{"compound": "Cd31ReO16Te16", "space_group": "C2, No. 5", "method": "r2SCAN", "ρ [g/cm^3]": 6.53, "energy above the lowest-energy combination of other phases [meV/atom]": 175, "cohesive energy Ec [eV atom⁻¹]": 2.65, "electronic DOS g(EF) [per eV per atom]": 0.05}
{"compound": "BaCu3O4", "space_group": "Cmmm", "system": "(001) surface", "method": "r2SCAN", "remark": "on (001), next to Ba, Cu and O", "r2SCAN final-state (FS) energy of H2 split into neighbouring adsorbates [eV]": 0.27}
{"compound": "ZrHg3", "space_group": "Pm-3m, No. 221", "method": "RPBE", "remark": "−1.46 eV on another face", "ΔE_ads(OH) at the RPBE level [eV]": -1.17}
{"compound": "SrAgTeF", "space_group": "P4/nmm", "method": "r2SCAN", "ρ [g/cm^3]": 6.24, "energy above the lowest-energy combination of other phases [meV/atom]": -16, "cohesive energy Ec [eV atom⁻¹]": 4.11}